First-principles data

Task: estimate the r²SCAN+rVV10 result for HfSeS in P3m1, #156.
Answer: ΔE_f -1.67 eV/atom

Task: estimate the r²SCAN0 result for SrZn2O3 in Cmc21, #36.
Answer: ΔE_f -2.11 eV/atom

Task: estimate the r2SCAN result for La3AlGe3 in Imm2.
Answer: ΔE_f -0.85 eV/atom

Q: What does r2SCAN give for Ba2La2ZnW2O12 in R-3?
A: The ΔE_f is -2.98 eV/atom.